Computed values

a-SiO2 surface at a coverage of 4.1 OH/nm², band of the rock of CH3 bonded to Si (mixed with the antisymmetric Si-C stretch of CH3 bonded to Si; the lower in wavenumber of 2 such; one mode per cell) at the reacting site after the step O-H* + SiMe3(OEt) → O-SiMe2(OEt)* + CH4, cell covering 1.5 square nanometres; r²SCAN+rVV10 (remark: one small patch, and a learned potential made the glass; the product may have lower forms); weight of the assigned motion in the band: 66 %
bare Ru(0001) surface, band of the skeletal bend at C bonded to O, two Ru and W (mixed with the skeletal bend at Ru bonded to C, O and 9 Ru; the 3rd highest in wavenumber of 3 such; one mode per cell) at the reacting site after the step W(CO)6 → W(CO)5* + CO*, cell covering 1.0 square nanometres; r²SCAN+rVV10 (remark: the product may have lower forms); weight of the assigned motion in the band: 22 %